Calculated properties

HSE06 on r²SCAN geometries run on a-InGaZnO4 (cooling rate 270 K/ps), Ga atom (bonded to 4 O at 1.81 to 1.94 Å), defect-free, quenched sample 3 (remark: such values missed their lab check; a learned potential made the glass) finished: quadrupole coupling C_Q of ⁷¹Ga = 23.5 MHz